DFT results

According to PBEsol, the band of the O-H stretch of weakly hydrogen-bonded OH bonded to Si (the higher in wavenumber of 2 such; 4 modes per cell) on α-cristobalite SiO2(101) with 4.9 single silanols per nm² (1.6 nm² cell) (remark: such values missed their lab check in r2SCAN+rVV10) has a harmonic freq. (intensity-weighted avg.) of 3592 cm-1. At the PBEsol level, the band of the Si-Cl stretch of Cl bonded to Si (one mode per cell) at the reacting site before the step Cl* + H* → HCl(g) (at neighbouring atoms of two dimers in one row (Si-Cl and Sn-H)) on otherwise unpassivated Si(001)-2×1 surface (2.4 nm² cell) shows a harmonic wavenumber of 524 cm-1. At the r2SCAN+rVV10 level, the band of the symmetric N-H stretch of weakly hydrogen-bonded NH2 bonded to Si (5 modes per cell) at the reacting site before the step N-MoF5* + N2H4 → N-MoF4(NHNH2)* + HF (earlier: MoF6 binds at N-H and loses F as HF; one surface proton had also moved) on β-Si3N4(0001) with 6.0 NH2 and 6.0 NH per nm² (1.5 nm² cell) (remark: such values missed their lab check in r2SCAN+rVV10) shows a harmonic freq. (intensity-weighted avg.) of 3514 cm-1 and a harmonic frequency with H replaced by D of 2542 cm-1. According to rev-vdW-DF2, the band of the antisymmetric Si-C stretch of CH3 bonded to Si (mixed with the rock of CH3 bonded to Si; 2 modes per cell) at the reacting site after the step O-H* + SiMe3(NMe2) → O-SiMe3* + HNMe2 on amorphous HfO2 with 6.7 OH per nm² (1.2 nm² cell) (remark: such values missed their lab check in r2SCAN+rVV10; one small patch, and a learned potential made the glass; the product may have lower forms) has a harmonic freq. (intensity-weighted avg.) of 660 cm-1. According to rev-vdW-DF2, the band of the W-O stretch of OH bonded to Ga and W (mixed with the bend of OH bonded to Ga and In; one mode per cell) at the reacting site before the step O-H* + O-WF5* → (O)2WF4* + HF (earlier: WF6 binds at O-H and loses F as HF) on amorphous InGaZnO4 surface model (OH coverage = 6.9 nm⁻²) (1.2 nm² cell) (remark: such values missed their lab check in r2SCAN+rVV10; one small patch, and a learned potential made the glass) has a harmonic wavenumber of 470 cm-1.